First-principles data

Within r2SCAN+D3(BJ), ordered Rb2Al1.5In1.5 [Imm2] (remark: doubtful: it includes the strain energy of another functional's geometry) is found to have an alloy formation enthalpy from the I4/mmm parent compounds Rb2In3 and Rb2Al3 of 46.99 meV atom⁻¹.